Computed values

crystal	space group	theory	ρ [g/cc]	ΔE vs. competing phases [meV per atom]	crystal binding energy relative to isolated atoms [eV per atom]
SrSn3Te4	#6	r2SCAN+rVV10	6.02	40	3.48